SevenNet-l3i5+D3(BJ) (machine-learned potential) run on C12Cl8N4S2 (C2/m) (remark: doubtful: it relaxed to a cell whose proportions differ from the given one's by over 8%) finished: volume per atom = 18 A^3/atom
r2SCAN+D3(BJ) run on MoSe2 (P-6m2), under an applied pressure of 1 GPa finished: conduction-band effective mass = 0.64 mₑ; vs experiment: MoSe2 (P63/mmc): electron mass = 0.8 m_e (monolayer)
PBE0 run on KAg3CdC6N6 (P312), (0001) plane strained biaxially by +0.5% finished: calculated minimum direct band gap = 4.327 eV
DFT-LDA run on RuCuZn2 (Fm-3m) (remark: doubtful: it includes the strain energy of another functional's geometry) finished: ΔE (vs. P4/mmm phase) = 73.97 meV/atom
LAK run on CH7N7O4 (Pc) (remark: doubtful) finished: conduction-band effective mass = 5.76 mₑ
revPBE0 run on C13H12Cl2N2OZn (P-1) finished: calculated minimum direct band gap = 3.804 eV
DFT (PBEsol) run on Sn5Pb4Si3 (P3m1) finished: enthalpy of formation = 0.3 eV per atom
PET-OMat-S (machine-learned potential) run on Ba2SbGeAs (P21/m) finished: enthalpy of formation = -0.8 eV per atom
DFT (PBEsol) run on MgRuCo2C (P4/mmm) finished: elastic constant C13 = 105.4 GPa, elastic constant C33 = 521.2 GPa, elastic constant C44 = 93.41 GPa, largest atomic spin magnetic moment = 0.841 μB, MAE (positive for easy axis) = -0.085 meV/atom, MAE density (easy axis if positive) = -1.205 MJ/m³
DFT (PBEsol) run on Mg2FeH6 (Fm-3m), +6.75% shear, axes [110] and [001] finished: ΔE vs. the undeformed cell = 6.454 meV/atom, shear stress = 4.315 GPa
rVV10 run on Li2TeI6 (R-3) finished: frequency of the lowest Γ-point optical mode (negative values denote imaginary frequencies) = 47.41 cm-1
DFT (PBEsol) run on ScCu4As2 (P42/mnm) finished: volume per atom = 14 A^3/atom
GW (G0W0@HSE06) run on HgSb2SeSCl2 (Cm), (100) plane strained biaxially by +2% finished: calculated E_gap = 2.4 eV
SevenNet-0+D3(BJ) (machine-learned potential) run on Cd4ZnHgSe6 (P1) finished: enthalpy of formation = -0.5 eV per atom
r2SCAN+D3(BJ) run on C8H8BrNO2 (P21), +2.25% shear, axes [100] and [010] finished: calculated minimum direct band gap = 2.825 eV
HSE06 hybrid DFT run on ScPt5Sb (P4/mmm), at 3 GPa finished: volume per atom = 17 A^3/atom
DFT (PBEsol) run on Mn2Co3Al (Cmmm), +0.5% uniaxial strain along [001] finished: mean density of states in a window of roughly ±0.2 eV centred on E_F = 0.434 states/eV per atom, spin polarization near E_F = 89.02 %, largest atomic spin magnetic moment = 2.646 μB, ΔE vs. the undeformed cell = 0.139 meV/atom, uniaxial tensile stress (negative in compression) = 0.926 GPa
r2SCAN+rVV10 run on Zr2FeSi2 (C2/m) finished: calculated E_gap = 0.0 eV
HSE06 hybrid DFT run on Nb3WAl2C2 (P3m1) finished: mean density of states in a window of roughly ±0.2 eV centred on E_F = 0.290 states/eV per atom, G_Hill = 129.2 GPa, E_Hill = 318.6 GPa, elastic constant C11 = 351.6 GPa, elastic constant C12 = 88.89 GPa, elastic constant C13 = 148.4 GPa
WC run on Ga7Bi3As2Sb2 (R3m) finished: mean density of states in a window of roughly ±0.4 eV centred on E_F = 0.091 states/eV per atom
PBEsol+DMFT run on Hf4Fe3Co (Pmmm) finished: max. long-lived d moment (PM state) = 0.437 μB, max. instantaneous d moment = 1.654 μB, effective mass enhancement = 1.527
PET-MAD-S 1.6 (machine-learned potential) run on WTeO6 (Cmmm) finished: volume per atom = 15 A^3/atom
r2SCAN+D3(BJ)-ATM+SOC run on Ta2MoS5Se (Cm) finished: mean density of states in a window of roughly ±0.2 eV centred on E_F = 0.576 states/eV per atom
DFT-LDA run on TiFe2In (P4/mmm) finished: volume per atom = 13 A^3/atom